Simulation summary

| crystal | system | theory | mean distance from O to 2 Si neighbours (for the defect's O, 64-site cell, one k-point) [Å] | mean distance from N to 3 Si neighbours (for the defect's N, 64-site cell, one k-point) [Å] |
|---|---|---|---|---|
| Si | N at a substitutional site paired with the O interstitial, charge -1, C1 symmetry | PBEsol at r2SCAN's lattice | 1.643 | 1.813 |